Computed values

formula & case & theory & remark & result \\
\hline
amorphous SiO$_{2}$ after drying, with 1.4 free OH/nm² and exposed, strained Si centers & C atom (bonded to 3 H and Si; C-Si 1.85 Å) of intact adsorbed SiMe2(NMe2)2, surface coverage 0.69 nm⁻² & HSE06 ΔSCF on r²SCAN+rVV10 geometries & its lab check passed, but had no case like this; one small patch, and a learned potential made the glass; the surface is metastable, as it has a lower form & binding energy E$_{b}$ of the carbon 1s level with respect to the vacuum level of the surface without adsorbates (calibrated to one measured line) 290.79 eV \\
adsorbate-free Ru(0001) & C atom (bonded to H and 2 C, and to Ru of the surface; one of 3 alike) of intact adsorbed benzene, surface coverage 0.99 nm⁻² & RPBE ΔSCF on r²SCAN+rVV10 geometries & its lab check passed, but had no case like this & Fermi-referenced C 1s XPS binding energy calibrated to a single measured peak 284.23 eV \\